DFT results

We ran DD-RSH-CAM on F on Se's site in beta-InSe (P63/mmc) (remark: further charges may be stable) and found that its (+/-) defect level above the top of the valence band is 1.10 eV and its (+/-) defect level below the bottom of the conduction band is 0.44 eV.